DFT-PBEsol run on Zr5GaSn3 (P63/mcm), Hf substitutional on Zr (HfZr) (8-fold site), 1 in 20 finished: substitution energy E_sub = 0.29 eV
DFT-r2SCAN run on Ba2MgAu4Ge3 (C222), In substitutional on Ge (InGe) (5-fold site), 1 in 9 finished: substitution energy E_sub = -0.22 eV
DFT-PBEsol run on SrZrPdTe3 (P21/m), Fe substituting for Pd, 1 in 4 finished: substitution energy E_sub = 1.37 eV
vdW-DF-cx run on CuAsO4 (I-4), Zn substitutional on Cu (ZnCu), 1 in 4 (remark: doubtful: it includes the strain energy of another functional's geometry) finished: substitution energy E_sub = -1.07 eV